{"formula": "gallium zinc oxide (amorphous, 1 Ga per 2 Zn)", "case": "Ga atom (bonded to 4 O; 3.58 Å from the defect) at interstitial H (charge -1; as H on metal; nearest metals Zn at 1.6 Å, Zn at 1.6 Å, Zn at 2.6 Å, Zn at 2.8 Å and Zn at 3.5 Å)", "xc": "HSE06 on r²SCAN geometries", "remark": "such values missed their lab check; a learned potential made the glass; usually not the lowest form at this charge; includes a lasting rearrangement of the glass", "⁷¹Ga quadrupolar coupling constant C_Q [MHz]": 16.7}
{"formula": "amorphous In-Ga-Zn-O (In:Ga:Zn = 1:3:2)", "case": "Ga atom (neighbours O at 1.84, 1.84 and 1.90 Å; H at 1.58 Å; nearest metal In at 3.00 Å; 1.58 Å from the defect) at an O vacancy holding one H (charge -1; as H on metal; the missing O was bonded to 2 In and 1 Ga; nearest metals In at 1.4 Å, In at 1.8 Å, Ga at 2.3 Å, Zn at 3.4 Å and Zn at 3.4 Å)", "xc": "LAK on r²SCAN geometries", "remark": "such values missed their lab check; a learned potential made the glass; metals trap two of the electrons, and in HSE06 such forms are almost never as stable as charge +1", "⁷¹Ga quadrupolar coupling constant C_Q [MHz]": -16.1, "EFG asymmetry parameter η": 0.85}